Simulation summary

With r²SCAN, we obtain for NbTaTh2N6 in P2_1/c an electrons per atom (filled shells, Nb 4d) of 2.8, a band centre from the valence band top (filled shells, Nb 4d) of -3.73 eV, an electrons per atom (filled shells, N 2p) of 4.0 and a band centre from the valence band top (filled shells, N 2p) of -2.63 eV.
With r²SCAN, we obtain for Ni3TiCa2As4 in P-4m2 an electrons per atom (filled shells, As 4p) of 4.0 and a band centre from the Fermi level (filled shells, As 4p) of -4.07 eV.
With r2SCAN+rVV10, we obtain for Bi3Rh in Pnma an electrons per atom (filled shells, Rh 4d) of 8.4, a band centre from the Fermi level (filled shells, Rh 4d) of -2.70 eV, an electrons per atom (filled shells, Bi 6s) of 1.9, a band centre from the Fermi level (filled shells, Bi 6s) of -10.96 eV, an electrons per atom (filled shells, Bi 6p) of 3.0 and a band centre from the Fermi level (filled shells, Bi 6p) of -3.00 eV.
Calculations on HgRb2Br in Cmcm with r2SCAN+rVV10 yield an electrons per atom (filled shells, Rb 4p) of 6.0, a band centre from the Fermi level (filled shells, Rb 4p) of -13.14 eV, an electrons per atom (filled shells, Hg 5d) of 10, a band centre from the Fermi level (filled shells, Hg 5d) of -7.75 eV, an electrons per atom (filled shells, Br 4p) of 5.8 and a band centre from the Fermi level (filled shells, Br 4p) of -4.78 eV.
With r2SCAN+rVV10, we obtain for Bi3Se3S in P21/m an electrons per atom (filled shells, Bi 6s) of 2.0, a band centre from the Fermi level (filled shells, Bi 6s) of -11.38 eV, an electrons per atom (filled shells, Bi 6p) of 2.4, an electrons per atom (filled shells, Se 4p) of 4.5, a band centre from the Fermi level (filled shells, Se 4p) of -3.31 eV and an electrons per atom (filled shells, S 3p) of 4.6.
With r²SCAN, we obtain for IrSc3O in Pm-3m an electrons per atom (filled shells, Sc 3d) of 1.8, a band centre from the Fermi level (filled shells, Sc 3d) of -2.22 eV, an electrons per atom (filled shells, Ir 5d) of 8.1, a band centre from the Fermi level (filled shells, Ir 5d) of -2.38 eV, an electrons per atom (filled shells, O 2p) of 4.9 and a band centre from the Fermi level (filled shells, O 2p) of -7.13 eV.
With r²SCAN, we obtain for EuSrSi in Pnma an electrons per atom (filled shells, Eu 5d) of 1.7, a band centre from the valence band top (filled shells, Eu 5d) of -2.14 eV, an electrons per atom (filled shells, Eu 4f) of 6.9, a band centre from the valence band top (filled shells, Eu 4f) of -0.17 eV, an electrons per atom (filled shells, Si 3p) of 3.6 and a band centre from the valence band top (filled shells, Si 3p) of -1.46 eV.
Calculations on VKCs2F6 in R-3m with r2SCAN+U yield an electrons per atom (filled shells, Cs 5p) of 5.9, a band centre from the valence band top (filled shells, Cs 5p) of -7.87 eV, an electrons per atom (filled shells, K 3p) of 6.0, a band centre from the valence band top (filled shells, K 3p) of -12.79 eV, an electrons per atom (filled shells, V 3d) of 2.9 and a band centre from the valence band top (filled shells, V 3d) of -2.32 eV.